HSE06+SOC gives holes in ZnSiO3 (Ibam) (remark: The holes are so heavy that they may hop rather than move in bands, which the calculation assumes) a Seebeck coefficient at 900 K and a carrier concentration of 1e+18 cm⁻³ of 921 μV K⁻¹, a Seebeck coefficient at 900 K and a carrier concentration of 1e+19 cm⁻³ of 723 μV K⁻¹, a Seebeck coefficient at 900 K and a carrier concentration of 1e+20 cm⁻³ of 524 μV K⁻¹ and a Seebeck coefficient at 900 K and a carrier concentration of 1e+21 cm⁻³ of 327 μV K⁻¹. HSE06+SOC predicts that electron transport in GaBe2CuS4 (I-42m, No. 121) has a Seebeck coefficient at 900 K and a carrier concentration of 1e+18 cm⁻³ of -680 μV K⁻¹, a Seebeck coefficient at 900 K and a carrier concentration of 1e+19 cm⁻³ of -482 μV K⁻¹, a Seebeck coefficient at 900 K and a carrier concentration of 1e+20 cm⁻³ of -288 μV K⁻¹ and a Seebeck coefficient at 900 K and a carrier concentration of 1e+21 cm⁻³ of -122 μV K⁻¹. r2SCAN+SOC gives valence-band holes in Bi2Ge3S6 (C2/m, No. 12) (remark: The undoped crystal's own electrons and holes change the coefficient by 10 μV/K or more up to 10¹⁸ per cm³ at 300 K, up to 10¹⁹ at 600 K and up to 10²⁰ at 900 K, and the second set's often at heavier doping and lower temperature too. Those values, of which some even have their sign reversed, hang on the gap, and on giving electrons and holes the same relaxation time. r2SCAN usually makes a gap too narrow. HSE06 gives these bands a gap of 0.38 eV) a Seebeck coefficient at 900 K and a carrier concentration of 1e+19 cm⁻³ of -11 μV K⁻¹. r2SCAN+SOC predicts that electron transport in Bi4Te5S (Cm, No. 8) (remark: The undoped crystal's own electrons and holes change the coefficient by 10 μV/K or more up to 10¹⁹ per cm³ at 300 K, up to 10¹⁹ at 600 K and up to 10²⁰ at 900 K, and the second set's often at heavier doping and lower temperature too. Those values hang on the gap, and on giving electrons and holes the same relaxation time. r2SCAN usually makes a gap too narrow. HSE06 gives these bands a gap of 0.04 eV) has a Seebeck coefficient at 900 K and a carrier concentration of 1e+18 cm⁻³ of -2 μV K⁻¹ and a Seebeck coefficient at 900 K and a carrier concentration of 1e+19 cm⁻³ of -16 μV K⁻¹. r2SCAN+SOC predicts that electron transport in Ni3Ti-type Pd3Hf (remark: The undoped crystal's own electrons and holes change the coefficient by 10 μV/K or more up to 10²¹ per cm³ at 300 K, up to 10²¹ at 600 K and up to 10²¹ at 900 K, and the second set's often at heavier doping and lower temperature too. Those values, of which some even have their sign reversed, hang on the overlap, and on giving electrons and holes the same relaxation time. HSE06 gives these bands no gap) has a Seebeck coefficient at 900 K and a carrier concentration of 1e+18 cm⁻³ of 8 μV K⁻¹, a Seebeck coefficient at 900 K and a carrier concentration of 1e+19 cm⁻³ of 8 μV K⁻¹ and a Seebeck coefficient at 900 K and a carrier concentration of 1e+20 cm⁻³ of 8 μV K⁻¹. HSE06+SOC predicts that electron transport in Sr3SbBO3 (P6_3/mmc, No. 194) has a Seebeck coefficient at 900 K and a carrier concentration of 1e+18 cm⁻³ of -728 μV K⁻¹, a Seebeck coefficient at 900 K and a carrier concentration of 1e+19 cm⁻³ of -529 μV K⁻¹, a Seebeck coefficient at 900 K and a carrier concentration of 1e+20 cm⁻³ of -333 μV K⁻¹ and a Seebeck coefficient at 900 K and a carrier concentration of 1e+21 cm⁻³ of -152 μV K⁻¹. HSE06+SOC predicts that valence-band holes in pyrochlore Sn2Lu2O7 has a Seebeck coefficient at 900 K and a carrier concentration of 1e+18 cm⁻³ of 814 μV K⁻¹, a Seebeck coefficient at 900 K and a carrier concentration of 1e+19 cm⁻³ of 616 μV K⁻¹, a Seebeck coefficient at 900 K and a carrier concentration of 1e+20 cm⁻³ of 418 μV K⁻¹ and a Seebeck coefficient at 900 K and a carrier concentration of 1e+21 cm⁻³ of 224 μV K⁻¹. HSE06+SOC gives electron transport in alpha-AlCaBaF7 a Seebeck coefficient at 900 K and a carrier concentration of 1e+18 cm⁻³ of -551 μV K⁻¹, a Seebeck coefficient at 900 K and a carrier concentration of 1e+19 cm⁻³ of -354 μV K⁻¹ and a Seebeck coefficient at 900 K and a carrier concentration of 1e+20 cm⁻³ of -168 μV K⁻¹.